Computed values

1. HfZrO4 [Pmmn], (010) surface, 7.1 Å film: DFT (PBE) calculated energy band gap 3.51 eV
2. Cu₂NbTi(001) [P2/m, no. 10], 8.8 Å film: PW91 calculated energy band gap 0.00 eV
3. luzonite-type InGa3P4 [P-43m]: HSE06@PBE calculated energy band gap 2.07 eV
4. Ge₄Sn(100) [C2/m, no. 12], 18.2 Å film, hydrogen-capped: r2SCAN meta-GGA calculated energy band gap 0.29 eV
5. O₄PbSn₃, nanosheet: HSE06 hybrid DFT calculated energy band gap 3.59 eV
6. Ge₃Si₂Sn(100) [I-4m2, no. 119], 6.1 Å film, hydrogen-capped: HSE06 hybrid DFT calculated energy band gap 1.74 eV
7. AlP, (110) surface slab, about 8 Å thick, with N for the outermost P: HSE06 hybrid DFT calculated energy band gap 1.39 eV
8. PtPdZn2 [Cmcm], (010) surface, 8.1 Å film: DFT (PBE) calculated energy band gap 0.00 eV